Calculated properties

formula  system  theory  remark  result
thermal ALD of HfSi on Si-terminated HfSi(210) (axes b < c < a) from HfCp2Cl2, then Si3H8  doses: 10 Pa for 2 s then 100 Pa for 10 s, with 5 s purges  a mean-field microkinetic model on r²SCAN+rVV10//rev-vdW-DF2 (worse than guessing on published processes)  this model missed its lab check; the model has no sink for the precursor's carbon, so any that stays limits growth; no growth of HfSi, with solid SiC favoured; that may be false, as this functional puts deposition too far uphill  net Hf gain per ALD cycle at a substrate temperature of 400 °C 0.00 atoms/nm²; net Si gain per ALD cycle at a substrate temperature of 400 °C 0.00 atoms/nm²
the reaction O2* → 2 O* on Rh(211) precovered with 7.5 O per nm²  1.07 nm² cell  harmonic transition-state theory on RPBE//rev-vdW-DF2  the layer rearranges into a higher form than its reference, and a lower one may exist; any barrier to entering the layer is left out; no saddle, as the path falls straight to the products  log10 of the reactive sticking probability at 300 °C, assuming no blocking by the layer -2.1
one bromine atom on free-standing monolayer hexagonal BN with a four-atom pore made by removing one N and its three neighbours  -  r²SCAN+rVV10  not checked against measurements; roughly relaxed, and needn't be a minimum or a saddle  E − E$_{free}$ atom with the atom fixed at the bottleneck of the widest channel -1.28 eV
amorphous SiO2 with 4.1 OH per nm²  etch step (*O)SiF3 + HF(g) + NH3(g) → *OH + NH3(g) + SiF4(g) (HF breaking the last Si-O back bond, with NH3 as the proton's relay; once the site has reacted with 1 HF), at a site where one Si atom starts bonded to F at 1.56, F at 1.57, F at 1.57, O at 1.59 Å, 1.45 nm² cell  r²SCAN+rVV10  a proton is already shared or passed in the adsorbed state; one patch of a glass that a learned potential made; one site of one small amorphous model; the surface is metastable, as it has a lower form  ZPE correction to the co-adsorption energy of the two molecules in the pre-reaction state 0.19 eV
layered Ruddlesden-Popper perovskite Ba$_4$Ti$_3$O$_{10}$  stress-free, space group Fmm2  DFT-PBEsol  not checked against measurements  min. optical phonon freq. at Γ (34 atoms/cell, no NAC) 63 cm^-1; highest zone-centre optical phonon frequency in the 34-atom cell without LO-TO splitting 755 cm^-1
stibnite antimony sulfide  Ag at the Sb position, 4c site, 6-fold coordinated by sulfur, average site–S distance 2.84 Å  r²SCAN+rVV10  the spin is unsure  number of unpaired spins in charge state -1 1; Ag local moment for q = -1 (PAW sphere) 0.18 μB
amorphous InGaZnO4 of low density (4.75 g/cm³)  Zn atom (neighbours O at 1.92 and 1.94 Å; H at 1.53 Å; nearest metal Zn at 2.87 Å; 1.53 Å from the defect) at an O vacancy with one H 3.0 Å away (charge -1; as H on metal; the missing O was bonded to 2 In and 1 Zn; the metals nearest to the vacant site are In at 1.4 Å, In at 2.4 Å, Zn at 2.6 Å, Ga at 3.1 Å and In at 3.7 Å)  HSE06 ΔSCF on r²SCAN geometries  not checked against measurements; a learned potential made the glass; metals trap two of the electrons, and in HSE06 such forms are almost never as stable as charge +1; without the cell's charged background, about 0.2 eV higher per unit of positive charge  ΔBE(Zn 2p) relative to the Zn mean in the defect-free film -0.84 eV
Si$_2$H$_6$* dissociation into SiH$_3$SiH$_2$* and H* on Si-terminated TaSi$_2$(10$\bar{1}$2) with 15.7 preadsorbed F atoms per nm²  1.53 nm² of surface per periodic cell  harmonic transition-state theory on RPBE//rev-vdW-DF2  the layer has a lower arrangement that the search missed; the surface itself rearranges; counts from the reactant's rearranged layer; the search may have missed a lower arrangement of the layer; may include a further rebuilding of the surface  log10 of the reactive sticking probability at 300 °C, assuming no blocking by the layer -14.6